Simulation summary

* Cr2Pd2C, (10-11)-oriented film, about 7 Å thick (on the ordered crystal's own axes): PBEsol (remark: doubtful) work function 4.6 eV
* TiNi2Cu (space group Pmmn), (001) surface, 4.4 Å film: PBEsol work function 4.4 eV
* Ba2PdGa2, (001)-oriented film, about 11 Å thick (on the ordered crystal's own axes), with Cd for the outermost Ga: r2SCAN work function 2.6 eV
* TaPt5 (space group Cmmm), (010) surface, 5.9 Å film: r2SCAN work function 4.9 eV
* LaRuPdSi2 (space group I-4m2), (100) surface, 6.2 Å film: PBEsol work function 3.9 eV
* Ni3AsS (space group Pmc21), (010) surface, 12.9 Å film: MS-PBEl work function 4.7 eV
* BaLaPd2Ga2, (11-20)-oriented film, about 9 Å thick, with Pb for the outermost Ga: PBEsol work function 3.5 eV
* Mg7InSn2 (space group I4/mmm), (100) surface, 4.8 Å film: r2SCAN work function 3.7 eV
* Zr5NO2, (110)-oriented film, about 10 Å thick (on the ordered crystal's own axes), with Se for the outermost O: PBEsol work function 3.5 eV
* Nb2MoNi (space group P4/mmm), (110) surface, 9.1 Å film: HISS work function 4.5 eV
* SrZn2 (space group P63/mmc), (10-10) surface, 5.0 Å film: SOGGA work function 2.4 eV
* AgCrTe2 (space group R-3m, #166), (11-20) facet, 3.9 Å film: PBEsol work function 4.9 eV
* SrLa2, (110)-oriented film, about 8 Å thick, with Ca for the outermost Sr: PBEsol work function 2.9 eV
* Nb2VAu2 (space group I4/mmm, #139), (001) facet, 15.2 Å film: r2SCAN+SOC work function 4.8 eV
* Hf2VS3Se3 (space group Cm, #8), nanosheet, 1 layer: rVV10 work function 5.8 eV
* IrCo2NiGa4 (space group R-3m, #166), (11-20) facet, 8.2 Å film: HSE06 (remark: doubtful: the cells may be in different spin or electronic states, so their differences needn't come from the stated change) work function 4.8 eV
* Ni7GaAs2 (space group I4/mmm, #139), (100) facet, 7.2 Å film: BEEF-vdW (remark: doubtful: the cells may differ in a second way, such as a distortion that only some of them made, so their differences needn't come from the stated change) work function 4.8 eV
* HfTiSe2Te2 (space group Cm, #8), nanosheet, 3 layers: HSE06+D3(BJ) work function 5.0 eV
* ScHfCoZn (space group P4mm, #99), (110) facet, 9.0 Å film: r2SCAN work function 4.0 eV
* Hf2N (space group P-3m1), (10-10) surface, 8.3 Å film: PBEsol work function 3.6 eV
* ZrCu2Ga (space group P63/mmc, #194), (10-10) facet, 7.2 Å film: r2SCAN work function 3.9 eV
* Rh2In2Sn (space group P-3m1, #164), (10-10) facet, 7.7 Å film: HSE06 work function 4.5 eV
* PtSnTe (space group Pca21, #29), (100) facet, 13.0 Å film: optB88-vdW work function 4.6 eV
* LaRh2P2 (space group P4/nmm), (100) surface, 6.2 Å film: r2SCAN+SOC work function 3.7 eV
* RuH (space group Fm-3m), (110) surface, 11.2 Å film: vdW-DF3-opt2 work function 4.7 eV
* In2Ga2S3Te3, phosphorus substituting for sulfur (site 1 of 3) in a sheet, 1 in 6: HSE06 (remark: doubtful) work function 6.0 eV
* Ag3Ga2 (space group R-3, #148), (0001) facet, 10.7 Å film: PBEsol work function 4.1 eV
* Sc5Ir4Pd (space group P4/mmm), (110) surface, 6.7 Å film: HSE06 work function 4.2 eV
* VNiGe (space group P21/m, #11), (100) facet, 10.9 Å film: r2SCAN+rVV10 work function 4.4 eV
* Y2Au2Bi (space group P4/mbm, #127), (100) facet, 3.9 Å film: rev-vdW-DF2 work function 4.3 eV
* Nb4CrSi3 (space group I4/mcm, #140), (101) facet, 4.4 Å film: r2SCAN work function 4.2 eV
* HfTiMoCu (space group P4mm, #99), (110) facet, 4.6 Å film: r2SCAN+SOC work function 4.2 eV